We ran hybrid DFT (HSE06) on Ba2MgIrO6 (Fm-3m, #225) (remark: with a line 98% as strong at 606 cm⁻¹) and found that its HSE06 frequency of the most intense IR mode is 275 cm^-1.